| compound | symmetry | case | theory | remark | result |
|---|---|---|---|---|---|
| polar orthorhombic (Pca21) ZrO2 with Ga on 12.5% of the cation sites and compensating vacancies on 3.12% of the O sites | - | (001) film at 0% biaxial strain, one quasi-random Zr28Ga4O62 cell, uniform polarization reversal through the tetragonal structure | HSE06 on r2SCAN+rVV10 geometries | not checked against measurements; the polar phase is strongly distorted; the tetragonal structure is distorted; the reversed state isn't stable | energy barrier to attain the tetragonal phase 0.2 meV per formula unit |
| Sn-doped cubic SrTiO3 (Pm-3m) with 3.7% of the Ti sites substituted (6.2×10²⁰ cm⁻³) | - | periodic dopants in the neutral charge state, lattice vectors of the r2SCAN-relaxed undoped host, spin-orbit effects omitted | r²SCAN | the same calculation in HSE06 missed its lab check; forms that distort the whole host were lower | computed dopant-induced band-gap change ΔE_g between host-derived band edges 0.042 eV |
| cubic purple plague | Fm-3m | point defect Pd_Au, chemical-potential range limited by precipitation of the pure elements or by vacancies forming spontaneously, without other compounds as competing phases | PBEsol on r2SCAN geometries | not checked against measurements | defect formation energy of dissolved Pd, Au-rich chemical potentials, bulk Pd reference -0.58 eV; defect formation energy of dissolved Pd, Al-rich chemical potentials, bulk Pd reference -1.93 eV |
| formation of SiCl* and Br* from adsorbed SiBrCl on (010)-oriented ScSi with Sc/Si surface termination (Miller indices for c < a < b) | - | - | RPBE//rev-vdW-DF2 | the saddle is mainly another motion than the bond's breaking | forward barrier E_a,fwd, referenced to the adsorbed reactant 0.00 eV |
| bare W(110) | - | ordered monolayer of the thiol C6HF5S (R-SH → RS* + ½ H2, R = pentafluorophenyl) | r2SCAN+rVV10 on rev-vdW-DF2 geometries | this kind of calculation missed its lab check; at one density or more, a packing with broken molecules is lower, so the layer may not last | surface coverage that minimizes the energy per molecule (out of 2.83, 3.54 and 4.04) 2.83 molecules/nm² |
| α-phase Ga2O3 (R-3c) where Sn occupies 1.56% of the Ga sites, dopant density 6.5 × 10²⁰ cm⁻³ | - | periodic dopants in the neutral charge state, lattice vectors of the r2SCAN-relaxed undoped host, spin-orbit effects omitted | LAK on r2SCAN geometries | the same calculation in HSE06 missed its lab check | computed electron-induced band gap change in the pristine host (jellium model, equal carrier density) -0.006 eV; Drude effective mass of the pure host with as many conduction electrons on a homogeneous positive background 0.376 m_e; unscreened free-carrier plasma energy of the undoped crystal with as many electrons and a uniform neutralising background 1.54 eV |
| a single Sn adatom at an A step (with a square microfacet) of Pd(111) | - | - | PBEsol | the same calculation in r2SCAN+rVV10 missed its lab check on metal adatoms | E_ads(step foot) relative to the gas-phase atom (negative = exothermic) -6.129 eV |
| bare RuAl(110) | - | ordered monolayer of the carboxylic acid C12H24O3 (R-COOH → RCOO* + ½ H2, R = 11-hydroxyundecyl), 3.99 molecules per nm², 1 per cell | rev-vdW-DF2 | this kind of calculation missed its lab check; r2SCAN+rVV10's magnetism here may be an artefact; such tilts were far too large | inclination of the molecular tails to the surface normal 47 ° |
| cyclo[C(CO)CHCHCHCH]* → cyclo[CCHCHCHCH]* + CO* on the Rh(100) surface | - | - | harmonic transition-state theory on RPBE//rev-vdW-DF2 | - | log10(k_1/s⁻¹), forward step, T = 200 °C 5.5; log10(k_1/s⁻¹), forward step, T = 300 °C 7.0; log10(k_1/s⁻¹), forward step, T = 400 °C 8.0; log10 of the site-normalized backward rate constant in s⁻¹ at unit coverages, 300 °C 4.6; log10 of the reactive uptake coefficient per gas-surface collision at T = 300 °C 0.0 |
| isolated Mn atom on TiN(111) capped with a complete layer of O on the lattice sites of the next N layer | - | - | RPBE | the same calculation in r2SCAN+rVV10 missed its lab check on metal adatoms; an idealized termination | atomic adsorption energy with respect to the isolated atom (negative means binding) -2.075 eV |
| Si DB (N_3 back-bonds) with added S, Si3N4 on polar GaN, near-interface | - | 1.0 Å into amorphous Si3N4 from interface 2 (N face, (000-1), of GaN) | r²SCAN | one site in one model; a metastable level in HSE06; a lower structure may be missing; the passivant also bonds to other atoms; its rebonding leaves an atom further out short of a bond; involves a charge at which the stack's own anions bond to each other; the same calculation in HSE06 missed its lab check | Fermi level position above the GaN VBM where the stable charge state changes between +1 and 0 1.65 eV |
| α-cristobalite SiO2(101) with a single-silanol density of 4.9 nm⁻² | - | band of the Si-O stretch of O bonded to Hf and Si (mixed with the Hf-O stretch of O bonded to Hf and Si; O-C stretch of CH3 bonded to O; one mode per cell) at the reacting site before the step O-Hf(OMe)3* + H2O → O-Hf(OH)(OMe)2* + MeOH (earlier: Hf(OMe)4 monomer binds at O-H and loses OMe as MeOH), slab model with a cell area of 1.6 nm² | PBEsol | such values missed their lab check in r2SCAN+rVV10 | vibrational frequency in the harmonic approximation 1021 1/cm |
| unsupported (100) nanosheet comprising 6 cationic layers of orthorhombic Pca21-Hf0.5Zr0.5O2 | - | P along c, Hf/Zr alternating planes, 1×2, bare, 2×In_Hf and 1×V_O per 51 Å² cell, dopants in cation layer 2 from the undoped film's lower-vacuum-level face | r2SCAN+rVV10 | not checked against measurements; the k-mesh can miss a band edge | IE at the face with the higher vacuum level in the undoped film 7.59 eV; IE on the side of the slab with the lower vacuum level before doping 7.59 eV; EA of the face with the higher vacuum level before doping 4.01 eV; χ, face with the lower vacuum level pre-doping 4.01 eV; computed bandgap energy (counting any surface states) 3.57 eV |
| reaction Ni(iPr-amd)2* + H* → Ni(iPr-amd)* + HiPr-amd* on Ni/Si-terminated NiSi(010) (axes b < a < c) | - | HiPr-amd: N,N'-diisopropylacetamidine, iPr-amd: N,N'-diisopropylacetamidinate | optB88-vdW//rev-vdW-DF2 | this method puts whole depositions too far uphill; the surface itself rearranges | reaction energy E_rxn, non-interacting separate adsorbates -2.18 eV |
| the reaction SiH2I2* → SiHI2* + H* on Ru/Si-terminated CsCl-type RuSi(110) precovered with 5.1 I per nm² | - | 0.97 nm² cell | r2SCAN+rVV10//rev-vdW-DF2 | the same calculation in rev-vdW-DF2 missed its lab check on clean surfaces' barriers; the layer rearranges into a higher form than its reference, and a lower one may exist | E_a of the reverse step, with the products adsorbed apart as the reference 0.56 eV |
| polar orthorhombic (Pca21) Hf0.5Zr0.5O2 with Ba on 6.25% of the cation sites and compensating vacancies on 3.12% of the O sites | - | clamped to the polar phase's (001) plane at 0% biaxial strain, in its own lowest orientation, one quasi-random Hf15Zr15Ba2O62 cell | LDA | not checked against measurements | shortest lattice parameter of the pseudocubic cell 4.992 Å; intermediate pseudo-cubic cell parameter 5.069 Å; longest pseudocubic axis 5.240 Å |
| interstitial H near the interface of amorphous SiO2 on monolayer MoS2 | - | 0.4 Å into the monolayer MoS2 from interface 2, bonded to 1 O at charge +1, bonded to 1 S at charge -1 | HSE06+D3(BJ) | one site in one model; this method missed its lab check | Fermi contact coupling of 95Mo at the atom carrying the most spin, charge state 0 41.8 MHz |
| clean m-HfO2(001) | - | etch step PF3(g) → F (on 2 Hf) + PF2 (on 1 Hf and 1 O), with the surface's Hf-O parted (PF3 breaking its P-F bond), in-plane supercell area: 1.06 nm2 | ωB97M-V//r2SCAN+rVV10 | not checked against measurements; the surface is metastable, as it has a lower form | activation energy from the adsorbed state 0.07 eV; transition-state energy relative to the separated reactants -0.77 eV; reverse activation energy 2.50 eV; E_a,overall (largest rise from any state to a later one) 0.07 eV |
| monoclinic gallium oxide | - | point defect Cd_Ga, charge 0, spin 1/2, on the Ga site with 6 O at a mean 2.00 Å, about C1 symmetry, nucleus: O with 2 Ga at 1.81 to 1.90 Å and 1 Cd at 2.17 Å, 3.42 Å from the atom with the most spin | PBEsol on HSE06 geometries | - | isotropic ¹⁷O HFCC -3.08 MHz; axial component of the ¹⁷O hyperfine tensor, (A∥ − A_iso)/2 -11.7 MHz; ¹⁷O quadrupolar coupling constant C_Q 4.25 MHz; Voronoi spin population of the atom 0.075 electrons |
| hexagonal niobium disilicide | P6_222 | interstitial H diffusion, ∥ [001] (fastest axis), w/o tunneling | r2SCAN + harmonic transition-state theory | not checked against measurements | log₁₀[D(100 °C)/(m² s⁻¹)] -12.6; log₁₀[D(400 °C)/(m² s⁻¹)] -9.5; log₁₀[D(800 °C)/(m² s⁻¹)] -8.0; activation energy for diffusion from the Arrhenius slope at 400 °C 0.53 eV; log₁₀ of the diffusivity prefactor in m²/s at 400 °C -5.5 |
| wurtzite gallium nitride | - | F_i-H_i pair, spin magnetic moments of 0 and 1 μB in charge states +2 and +1, respectively | r²SCAN | the same atoms are lower as another defect; it has rearranged away from the named sites; this method missed its lab check | (2+/+) thermodynamic transition level above the valence band edge 0.72 eV; (2+/+) thermodynamic transition level below the conduction band edge 1.64 eV |
| the gas-phase protolysis Ir(CH2CHCHCH2)Cp + N2H4 → Ir(CH2CHCHCH2)(NH2NH) + CpH | - | - | PBE0-D3(BJ)//ωB97X-D3(BJ) | the same calculation in ωB97M-V missed its lab check on activation energies; the saddle lies below the separated products | enthalpy of activation at 298 K (singlet pathway, from separated reactants) 122.7 kJ/mol |
| protolytic elimination of HCl from Ta(CH3)3Cl2 + HCOOH to form Ta(HCOO)(CH3)3Cl in the gas phase | - | - | transition-state theory with Eckart tunneling on PBE0-D3(BJ)//ωB97X-D3(BJ) | the same calculation in ωB97M-V missed its lab check on rates | log10(k_∞/cm³ molecule⁻¹ s⁻¹) at 100 °C -15.7; log10(k_∞/cm³ molecule⁻¹ s⁻¹) at 200 °C -15.6; log10(k_∞/cm³ molecule⁻¹ s⁻¹) at 300 °C -15.4; log10(k_∞/cm³ molecule⁻¹ s⁻¹) at 400 °C -15.2 |
| parallel bilayer CaCl2 (CdI2 prototype) in the laterally shifted AbC BcA stacking | - | atomic planes listed from the bottom, A/B/C for anions and a/b/c for cations | optB86b-vdW | not checked against measurements | stacking energy relative to AbC AbC -11.57 meV per unit cell; spacing of the atomic planes bounding the van der Waals gap 2.894 Å; rigid-layer shear (C) mode frequency 24.5 1/cm; rigid-layer LBM frequency 39.9 1/cm |
| tetragonal copper dialuminide | I4/mcm | freestanding 1.1-nm-thick (100)-oriented thin film, 11-layer slab, Al-terminated on both sides, outermost Al–Al interlayer spacing 1.09 Å before relaxation, ordered N adlayer on the top surface at 3.5 atoms/nm², transport along [001] at 300 K | PBEsol on rescaled r2SCAN geometries | not checked against measurements; partly reconstructed from the ideal cut | width-normalized ballistic conductance at ΔE_F = -0.2 eV 9.20 G₀/nm; width-normalized ballistic conductance at ΔE_F = -0.1 eV 9.19 G₀/nm; width-normalized ballistic conductance at ΔE_F = +0.1 eV 7.83 G₀/nm; width-normalized ballistic conductance at ΔE_F = +0.2 eV 8.20 G₀/nm |
| polar o-phase (Pca21) Hf0.5Zr0.5O2 (001) layer between two grounded Ni (001) contacts | - | film 10 cation planes thick, ordered alloying, fcc Ni at the film's in-plane lattice constant, sharp monodomain, cubic fluorite reference for P, at the film–Ni interface P points toward | r2SCAN+rVV10 | not checked against measurements | vertical distance between the outermost film cations and the electrode's surface plane 2.29 Å; vertical buckling in the electrode's terminating layer at the interface 0.47 Å; areal Bader charge density of the nearer half of the electrode -1.19 e/nm²; mean magnetic moment in the electrode's first plane 0.64 μB; mean O Bader charge (outermost O sites of the film) -1.26 e; greatest out-of-plane protrusion of the film's O atoms past its interfacial cation layer 0.57 Å |
| elementary step cyclo[CH2CH2CHCHCH2CHCHCH]* + O* -> cyclo[CCH2CH2CHCHCHCH2CH]* + OH* on the Ir(100) surface | - | - | r2SCAN+rVV10//rev-vdW-DF2 | the same calculation in rev-vdW-DF2 missed its lab check | E_a relative to separately adsorbed reactants 0.67 eV |
| O vacancy decorated with 2 H atoms in the interfacial region of Al2O3 on GaN(0001) | - | 1.1 Å into amorphous Al2O3 from interface 1 (Ga face, (0001), of GaN) | HSE06 | one site in one model; includes a wider rearrangement of the stack; a lower structure may be missing; the passivant doesn't stay bonded at the defect; not checked against measurements | binding energy relative to 2 free H atoms (positive if bound), Fermi level at the VBM of GaN 6.68 eV |
| single adsorbed gold atom on (111)-oriented nickel strained 1.5% in biaxial tension | - | - | transition-state theory on r2SCAN+rVV10 with RPBE's prefactor | not checked against measurements | site-to-site jump frequency per path along the easiest direction at 25 °C 1.4e+10 s⁻¹; site-to-site jump frequency per path along the easiest direction at 100 °C 3.2e+10 s⁻¹ |
| gas-phase ligand-exchange reaction PtCl2(CO)2 + GeH4 → PtHCl(CO)2 + GeH3Cl | - | - | PW6B95-D3(BJ)//ωB97X-D3(BJ) | not checked against measurements | ΔH_TS (298 K, singlet, step 1 of 2, vs. separated reactants) 103.8 kJ/mol |
| cubic cobalt aluminide | Pm-3m | interstitial Ar diffusion, exposed to argon at 1 bar, assuming the solute remains dilute and no compound precipitates | r2SCAN+rVV10 + harmonic transition-state theory on rescaled r2SCAN geometries and vibrations | not checked against measurements; run without spin, though r2SCAN would give the crystal moments; the small cell strains the interstitial, raising its energy; the small cell strains the saddle, raising its energy | log₁₀ of the permeability Φ (atoms m⁻¹ s⁻¹) at 100 °C -177.4; log₁₀ of the permeability Φ (atoms m⁻¹ s⁻¹) at 400 °C -91.5; log₁₀ of the permeability Φ (atoms m⁻¹ s⁻¹) at 800 °C -51.7 |
| clean (10-10) surface of β-Si3N4 | - | surface Si atom (bonded to 3 N, and to F of the adsorbate; 0.1 Å above the adsorbate-free surface's top heavy atom) beside intact adsorbed HF, 0.76 nm⁻² coverage | r2SCAN on r2SCAN+rVV10 geometries | at best metastable, as a reacted form is lower | net Bader charge of the silicon atom in the ground state 3.07 e; Si Bader charge (core-hole state, incl. hole charge) 3.03 e |